compound; case; theory; remark; initial-state Zn 1s core-level shift (CLS) from the mean Zn binding energy in the defect-free film [eV]; initial-state chemical shift of the Zn 1s XPS binding energy from the same atom's defect-free value [eV]
amorphous multicomponent oxide with In, Ga and Zn cations in a mole ratio of 1:3:2; "Zn atom (bonded to 4 O; 3.93 Å from the defect) at an O vacancy holding two H (charge +2; as one H on metal and a hydroxyl; the missing O was bonded to 1 Ga and 3 Zn; nearest metals Zn at 1.8 Å, Zn at 1.9 Å, Ga at 2.2 Å, Zn at 2.9 Å and Ga at 3.3 Å)"; DFT-r2SCAN; "not checked against measurements; a learned potential made the glass; without the cell's charged background, about 0.2 eV higher per unit of positive charge; with the core hole its sign may differ"; -0.17; -0.04
amorphous Ga-Zn oxide (Ga:Zn = 1:5); "Zn atom (bonded to 4 O; 2.41 Å from the defect) at interstitial H (charge +1; as a hydroxyl; nearest metals Zn at 2.3 Å, Zn at 2.3 Å, Zn at 2.4 Å, Zn at 2.6 Å and Zn at 2.9 Å)"; DFT-r2SCAN; "not checked against measurements; a learned potential made the glass; without the cell's charged background, about 0.2 eV higher per unit of positive charge; with the core hole its sign may differ"; -0.05; 0.27
amorphous In-Zn-O with In:Zn = 1:5; "Zn atom (bonded to 4 O; 2.64 Å from the defect) at interstitial H (charge -1; as a hydroxyl; nearest metals Zn at 2.4 Å, Zn at 2.4 Å, Zn at 2.5 Å, Zn at 2.6 Å and Zn at 2.6 Å)"; DFT-r2SCAN; "not checked against measurements; a learned potential made the glass; it may ionize in a larger cell; metals trap two of the electrons, and in HSE06 such forms are almost never as stable as charge +1; includes a lasting rearrangement of the glass; without the cell's charged background, about 0.2 eV higher per unit of positive charge; with the core hole its sign may differ"; 0.04; 0.35
amorphous Ga-Zn-O with Ga:Zn = 2:1; "Zn atom (bonded to 4 O; 3.90 Å from the defect) at an O vacancy (charge 0; the missing O was bonded to 2 Ga and 1 Zn; nearest metals Ga at 1.5 Å, Ga at 1.7 Å, Zn at 2.6 Å, Zn at 3.2 Å and Ga at 3.6 Å)"; DFT-r2SCAN; "not checked against measurements; a learned potential made the glass; with the core hole its sign may differ"; 0.25; -0.14
amorphous Ga-Zn oxide (Ga:Zn = 1:2); "Zn atom (bonded to 3 O; to 4 O without the defect; 2.12 Å from the defect) at an O vacancy (charge +2; the missing O was bonded to 1 Ga and 2 Zn; nearest metals Zn at 2.1 Å, Zn at 2.1 Å, Ga at 2.5 Å, Zn at 2.9 Å and Zn at 3.3 Å)"; DFT-r2SCAN; "not checked against measurements; a learned potential made the glass; includes a lasting rearrangement of the glass; without the cell's charged background, about 0.2 eV higher per unit of positive charge; with the core hole its sign may differ"; 0.82; 1.04
amorphous multicomponent oxide with In, Ga and Zn cations in a mole ratio of 2:1:3; "Zn atom (bonded to 4 O; 3.82 Å from the defect) at an O vacancy (charge +2; the missing O was bonded to 2 In and 1 Zn; nearest metals Zn at 2.1 Å, In at 2.4 Å, In at 2.8 Å, Zn at 3.1 Å and Zn at 3.1 Å)"; DFT-r2SCAN; "not checked against measurements; a learned potential made the glass; includes a lasting rearrangement of the glass; without the cell's charged background, about 0.2 eV higher per unit of positive charge; with the core hole its sign may differ"; -0.11; -0.16
amorphous In-Zn-O with In:Zn = 2:1; "Zn atom (bonded to 5 O; to 4 O without the defect; 2.42 Å from the defect) at interstitial H (charge +1; as a hydroxyl; nearest metals Zn at 2.4 Å, In at 2.6 Å, In at 2.8 Å, In at 2.8 Å and In at 3.4 Å)"; DFT-r2SCAN; "not checked against measurements; a learned potential made the glass; includes a lasting rearrangement of the glass; without the cell's charged background, about 0.2 eV higher per unit of positive charge; with the core hole its sign may differ"; -0.25; -0.22
amorphous Ga-Zn-O with Ga:Zn = 1:1; "Zn atom (bonded to 5 O; 3.78 Å from the defect) at an O vacancy holding two H (charge +2; as one H on metal and a hydroxyl; the missing O was bonded to 2 Ga and 1 Zn; nearest metals Ga at 1.8 Å, Zn at 2.2 Å, Ga at 2.9 Å, Zn at 3.1 Å and Ga at 3.2 Å)"; DFT-r2SCAN; "not checked against measurements; a learned potential made the glass; without the cell's charged background, about 0.2 eV higher per unit of positive charge; with the core hole its sign may differ"; -0.28; -0.05
amorphous In-Ga-Zn oxide (In:Ga:Zn = 1:3:6); "Zn atom (bonded to 4 O; 3.71 Å from the defect) at an O vacancy (charge +2; the missing O was bonded to 1 Ga and 3 Zn; nearest metals Zn at 2.3 Å, Zn at 2.5 Å, Zn at 2.6 Å, Ga at 2.8 Å and Zn at 3.2 Å)"; DFT-r2SCAN; "not checked against measurements; a learned potential made the glass; includes a lasting rearrangement of the glass; without the cell's charged background, about 0.2 eV higher per unit of positive charge; with the core hole its sign may differ"; -0.06; -0.04
amorphous multicomponent oxide with In, Ga and Zn cations in a mole ratio of 1:2:1; "Zn atom (bonded to 4 O; 3.67 Å from the defect) at interstitial H (charge -1; as a hydroxyl; nearest metals Ga at 2.4 Å, Ga at 2.5 Å, In at 3.1 Å, Ga at 3.3 Å and Ga at 3.3 Å)"; DFT-r2SCAN; "not checked against measurements; a learned potential made the glass; metals trap two of the electrons, and in HSE06 such forms are almost never as stable as charge +1; includes a lasting rearrangement of the glass; without the cell's charged background, about 0.2 eV higher per unit of positive charge; with the core hole its sign may differ"; -0.45; -0.24
amorphous In-Zn-O with In:Zn = 1:2; "Zn atom (bonded to 4 O; 3.40 Å from the defect) at an O vacancy holding one H (charge -1; as H on metal; the missing O was bonded to 3 In and 1 Zn; nearest metals In at 2.2 Å, In at 2.2 Å, Zn at 2.3 Å, In at 2.3 Å and In at 3.1 Å)"; DFT-r2SCAN; "not checked against measurements; a learned potential made the glass; it may ionize in a larger cell; metals trap two of the electrons, and in HSE06 such forms are almost never as stable as charge +1; without the cell's charged background, about 0.2 eV higher per unit of positive charge; with the core hole its sign may differ"; -0.17; -0.03
amorphous multicomponent oxide with In, Ga and Zn cations in a mole ratio of 5:1:3; "Zn atom (bonded to 5 O; 3.90 Å from the defect) at an O vacancy (charge +2; the missing O was bonded to 2 In and 2 Zn; nearest metals Zn at 1.8 Å, Zn at 2.0 Å, In at 2.4 Å, In at 2.4 Å and Ga at 3.1 Å)"; DFT-r2SCAN; "not checked against measurements; a learned potential made the glass; includes a lasting rearrangement of the glass; without the cell's charged background, about 0.2 eV higher per unit of positive charge; with the core hole its sign may differ"; -0.13; -0.06
amorphous multicomponent oxide with In, Ga and Zn cations in a mole ratio of 2:1:2; "Zn atom (neighbours O at 2.03, 2.04, 2.21 and 2.40 Å; H at 1.58 Å; nearest metal Zn at 2.68 Å; 1.58 Å from the defect) at two interstitial H from a split H2 (charge 0; as one H on metal and a hydroxyl; the metals nearest to either H are Zn at 1.6 Å, In at 2.7 Å, In at 2.8 Å, Zn at 2.8 Å and In at 3.1 Å)"; DFT-r2SCAN; "not checked against measurements; a learned potential made the glass; with the core hole its sign may differ"; 0.50; -0.02